First-principles data

With DFT-PBEsol, we obtain for K₂TeBr₄I₂ [C2/m] an isotropic aggregate VS of 0.910 km s⁻¹ and a Debye temperature ΘD from the average sound velocity of 92.34 K.
Calculations on a (100)-oriented CoWZrSi₂ surface [I4̄m2] (t_film = 3.7 Å) with HISS yield a maximum site-projected spin moment of 1.683 Bohr magnetons.
With DFT-PBEsol, we obtain for the Si_Al defect in AlCu₂Hf [P6₃/mmc] (substituted fraction x = 1/8) a near-Fermi-level density of states (DOS, window half-width ≈ 0.4 eV) of 0.344 states/eV per atom.
With DFT-PBEsol, we obtain for the Si_Co⁰ defect in CoIrLaSi₂ [I4̄m2] (cell size N_atoms = 25) a near-Fermi-level density of states (DOS, window half-width ≈ 0.4 eV) of 0.553 states/eV per atom.